Computed values

Within r²SCAN+rVV10, a (10-11)-oriented surface of trigonal Bi$_{3}$Ca$_{9}$N$_{2}$ (space group P-3m1, #164) (terminated by Ca$_{6}$N$_{2}$ over Ca and, on the other side, terminated by Ca over CaBi$_{3}$) is found to have an avg. surface energy γ$_{s}$ of 0.64 J m⁻² and a mean direction-averaged surface stress (tensile positive) of 1.2 N/m.
A (111)-oriented surface of B2 IrY (space group Pm-3m, #221) (terminated by Y over Ir and, on the other side, terminated by Ir over Y) was studied in r²SCAN, where its avg. surface energy γ$_{s}$ equals 1.66 J m⁻² and its mean direction-averaged surface stress (tensile positive) equals 1.8 N/m.